NbIr2Cu3Al2 in P3m1 / DFT (r2SCAN) / formation energy per atom: -0.33 eV atom⁻¹
SnBa6O8 in Fm-3m, #225, in the unit cell of Sr6SnO8 / DFT (PBEsol) / bulk modulus: 162 GPa
Ga6InN7 in R3m, #160, under uniaxial strain of -1% in the [1-100] direction / DFT (PBEsol) / hole effective mass mh* harmonically averaged over directions: 0.516 mₑ / strain energy: 0.975 meV/atom / σ (uniaxial, tension positive): -2.489 GPa
RbY2TlSe4 in P-6m2 / hybrid DFT (HSE06) / V/N: 29.9 Å³ per atom
Ni8Pd2CoMn in I4mm, #107 / PBEsol+DMFT / maximum long-time d-shell magnetic moment in the paramagnetic phase: 3.706 μ_B / instantaneous d-shell moment (maximum over sites): 3.840 μ_B
SrCsH3 in Pm-3m, #221, +2% strain along [001], no Poisson relaxation / DFT (PBEsol) / static dielectric constant κ: 19.2
Cu3CaSiGe3O12 in R-3, #148 / MS1 / highest spin moment of any atom: 0.691 μ_B
Zn4Co3Fe in P4/mmm, #123 / DFT (r2SCAN) / magnetic moment per atom: 0.83 μB/atom
HfNb3O8 in Pmmm, #47, under uniaxial strain of +1% in the [100] direction / DFT (PBEsol) / near-Fermi-level density of states (DOS, window half-width ≈ 0.4 eV): 0.480 states/eV per atom / strain energy: 0.938 meV/atom / σ (uniaxial, tension positive): 2.401 GPa
BiGaIn6 in P4/mmm, #123, +3% biaxial strain parallel to (100) / BLYP / V/N: 31.7 Å³ per atom
VS in P63mc, spins 90° spiral / DFT (PBEsol) / computed E_gap: 0.00 eV
MoHf4N4 in I4/m, #87 / DFT (PBEsol) / c33: 583.0 GPa / c44: 131.2 GPa / Poisson's ratio (Voigt–Reuss–Hill average): 0.250 / polycrystalline P-wave velocity: 5.967 km s⁻¹ / transverse sound velocity vt of the polycrystalline aggregate: 3.445 km s⁻¹ / Debye characteristic temperature from elastic data: 496.1 K
CaC2 in I4/mmm, #139, +1.5% biaxial strain parallel to (001) / AM05 / hole effective mass mh* harmonically averaged over directions: 2.212 mₑ / strain energy: 2.239 meV/atom / average of the two in-plane principal stresses (tension taken as positive): 1.679 GPa
FeMn3Ni3 in R3m, on the lattice of FePt3Ni3 / DFT (PBEsol) / mean NN distance: 2.573 angstrom / avg. NN distance at the Mn site (12 neighbors): 2.633 angstrom
Ga4Al2PSb5 in P3m1 / vdW-DF2 / bulk modulus: 39 GPa
Bi2GeO5 in Cmc21, #36, +1.5% biaxial strain parallel to (001) / MACE-MPA-0 (machine-learned potential) / strain energy: 3.181 meV/atom / average of the two in-plane principal stresses (tension taken as positive): 2.148 GPa
MgPb3Se4 in R-3m, #166, +1.5% strain along [1-100], no Poisson relaxation / hybrid DFT (HSE06) / computed E_gap: 0.83 eV
V2Se in P4/nmm, #129 / rev-vdW-DF2 / V/N: 15.7 Å³ per atom
IrInS4 in P2/m, on the lattice of IrAuS4 / DFT (r2SCAN) / mean NN distance: 2.326 angstrom / avg. NN distance at the In site (4 neighbors): 2.501 angstrom
Sn3Pb4S6Se in Cm, #8, under 4 GPa / DFT (PBEsol) / distance from Sn to its farthest first-shell neighbor: 2.913 angstrom / volumetric strain: -5.894 %
PtI2Br in C2/c, #15, -1% biaxial strain parallel to (001) / DFT (r2SCAN) / strain energy: 0.582 meV/atom / average of the two in-plane principal stresses (tension taken as positive): -0.263 GPa
Zn2Mg2SSe2Te in Amm2, #38 / v2-sregTM / hole effective mass mh* harmonically averaged over directions: 0.364 mₑ
CoFe6Si in P4/mmm, #123, +1.5% biaxial strain parallel to (110) / OFR2 / magnetic moment per atom: 1.86 μB/atom
K2TeCl4I2 in I4/mmm, #139 / LAK / formation energy per atom: -1.30 eV atom⁻¹